{"formula": "free-standing (001) slab of polar orthorhombic (Pca21) ZrO2 with 8 cation layers", "case": "polar axis c, 1×2 cell, with 1 × (O²⁻ added on the positive face and O²⁻ taken off on the negative face) per 53 Å² cell", "xc": "r²SCAN+rVV10", "remark": "not checked against measurements", "average metal–oxygen bond distance for O bonded to 2 cations at the positively poled surface [Å]": 1.99, "mean Bader charge of 2-coordinate oxygen at the positively polarised face [e]": -1.26, "average metal–oxygen bond distance for O bonded to 4 cations at the positively poled surface [Å]": 2.25, "mean Bader charge of 4-coordinate oxygen at the positively polarised face [e]": -1.38}
{"formula": "free-standing (010) slab of polar orthorhombic (Pca21) Hf0.5Zr0.5O2 with 3 cation layers", "case": "polar axis c, Hf and Zr in alternate planes, bare", "xc": "r²SCAN+rVV10", "remark": "not checked against measurements; it may have no barrier to the lower form; only metastable", "mean bond length of oxygen with 2 cation neighbours on the face of higher vacuum level E_vac [Å]": 2.05, "average Bader charge of 2-fold cation-coordinated oxygen at the higher-vacuum-level surface [e]": -1.28, "mean bond length of oxygen with 3 cation neighbours on the face of higher vacuum level E_vac [Å]": 2.12, "average Bader charge of 3-fold cation-coordinated oxygen at the higher-vacuum-level surface [e]": -1.29}
{"formula": "free-standing (111) slab of polar orthorhombic (Pca21) HfO2 with 2 cation layers", "case": "polar axis c, 1×2 cell, with 1 × (O²⁻ added on the positive face and O²⁻ taken off on the negative face) per 90 Å² cell, faces named by its polarization as cut", "xc": "r²SCAN+rVV10", "remark": "not checked against measurements; the film left that phase as it relaxed, and what it became depends on the search", "average metal–oxygen bond distance for O bonded to 2 cations at the positively poled surface [Å]": 1.98, "mean Bader charge of 2-coordinate oxygen at the positively polarised face [e]": -1.24, "average metal–oxygen bond distance for O bonded to 3 cations at the positively poled surface [Å]": 2.13, "mean Bader charge of 3-coordinate oxygen at the positively polarised face [e]": -1.31, "average metal–oxygen bond distance for O bonded to 4 cations at the positively poled surface [Å]": 2.19, "mean Bader charge of 4-coordinate oxygen at the positively polarised face [e]": -1.35}